Simulation summary

[HSE06+D3(BJ)] BiSb5Te9 (P3m1, no. 156), Cd_Bi center, site fraction 1/4 (remark: doubtful: it includes the strain energy of another functional's geometry): substitution energy = -0.11 eV
[PET-OMat-S (machine-learned potential)] InSb-IV (Cmcm), Te substituting for In (site 2 of 2), 1 in 12 (remark: doubtful: this method may have relaxed the cell to another structure than the given one): substitution energy = 0.15 eV
[r2SCAN+SOC] Sc4IrPt2Zn (R-3m, no. 166), La_Sc center (8-fold site), site fraction 1/16 (remark: doubtful: it includes the strain energy of another functional's geometry): substitution energy = 1.38 eV
[SevenNet-l3i5 (machine-learned potential)] ordered InP0.75Sb0.25 (Pmm2, no. 25), Pb_In center (next to 2 P and 2 Sb), site fraction 1/16: substitution energy = 0.71 eV
[PET-OMat-S (machine-learned potential)] Hf2TaNb3N6 (P3m1, no. 156), Zr_Hf center (site 1 of 2), site fraction 1/8: substitution energy = 0.05 eV
[GGA-PBEsol] Ta4Cr2C3 (P3m1, no. 156), W_Ta center (site 4 of 4), site fraction 1/16: substitution energy = 0.62 eV
[GGA-PBEsol] K2MoO3S (P-1, no. 2), F_S center, site fraction 1/4 (remark: doubtful: it relaxed to a cell whose proportions differ from the given one's by over 8%): substitution energy = -1.38 eV
[r2SCAN+D3(BJ)-ATM] Ba2YInSe5 (P21), Bi substituting for Se (next to 1 Y), 1 in 20 (remark: doubtful: it includes the strain energy of another functional's geometry): substitution energy = 3.59 eV
[PET-OMat-S (machine-learned potential)] Mg2ZrO4 (I41/amd, no. 141), Na_Mg center, site fraction 1/8: substitution energy = 4.19 eV
[DFT-LDA] Sn2TiO4 (P42/mbc, no. 135), Rh_Ti center, site fraction 1/4 (remark: doubtful: it includes the strain energy of another functional's geometry): substitution energy = 6.92 eV
[HSE06+D3(BJ)] Hf3S3Se2Te (P3m1, no. 156), Cl_Te center, site fraction 1/4: substitution energy = -1.05 eV
[GGA-PBEsol] MnAl2Si (P63/mmc, no. 194), Zn_Al center, site fraction 1/16: substitution energy = 0.48 eV
[r²SCAN] In2GaP2As (I-4m2, no. 119), Mg_Ga center, site fraction 1/5: substitution energy = 0.19 eV
[SevenNet-l3i5 (machine-learned potential)] Sc2In3AlN6 (P2/m, no. 10), O_N center (next to 2 Al, 3 In and 1 Sc), site fraction 1/12: substitution energy = -2.65 eV
[SevenNet-0 (machine-learned potential)] Mg6ZnGa (I4/mmm, no. 139), Li_Ga center, site fraction 1/5: substitution energy = -0.02 eV
[SOGGA11] GaAl5N3P3 (P3m1, no. 156), Te_P center (next to 4 Al), site fraction 1/12 (remark: doubtful): substitution energy = 1.61 eV
[r2SCAN+D3(BJ)] Pt3TeSSe4 (P3m1, no. 156), Cl_Se center (site 4 of 4), site fraction 1/16: substitution energy = 0.42 eV
[mBEEF] V4ZnGeC2 (P-6m2, no. 187), S_C center, site fraction 1/8 (remark: doubtful: it includes the strain energy of another functional's geometry): substitution energy = 1.23 eV
[PET-MAD-S 1.6+D3(BJ) (machine-learned potential)] In2Ga5PAs6 (Cm, no. 8), Si_As center (site 1 of 6), site fraction 1/18: substitution energy = 1.27 eV
[PET-OMat-S (machine-learned potential)] WFeIr6 (P4/mmm, no. 123), Au_Ir center (site 2 of 2), site fraction 1/24: substitution energy = 1.23 eV
[PET-OMat-S+D3(BJ) (machine-learned potential)] In2Al5As5Sb2 (Cm, no. 8), Sn_In center (site 2 of 2), site fraction 1/6: substitution energy = 0.54 eV
[MS-B86bl] Hf3Zr3CN3 (Cm, no. 8), vanadium-for-Hf substitution (next to 3 N), site fraction 1/9 (remark: doubtful: it includes the strain energy of another functional's geometry): substitution energy = 1.18 eV
[HSE] ordered In0.5Al0.5As (Amm2, no. 38), Sb_As center (next to 1 As), site fraction 1/18: substitution energy = 0.05 eV
[N12] LaRu2AlO6 (Pmn21), Ba substituting for La, 1 in 4 (remark: doubtful: it includes the strain energy of another functional's geometry): substitution energy = 3.02 eV